Computed values

the [Co(C2H8N2)2(H2O)2]³⁺ complex in water (octahedral, singlet, ligand bound by 4 amine N; ligand, in any protonation state: ethylenediamine) was studied in B3LYP-D4/C-PCM with no outer waters, where its shortest Co–amine N bond distance equals 1.937 Å, its d_max(Co–N_amine) equals 1.970 Å and its Co–OH2 bond length equals 1.982 Å.